MACE-MPA-0 (machine-learned potential) predicts that Cu2InGaO4 (space group P-3m1) (+2.4% biaxial strain in the (0001) plane, other dimensions held) has a strain energy of 11.53 meV per atom and a mean in-plane stress σ∥ (positive = tensile) of 5.582 GPa.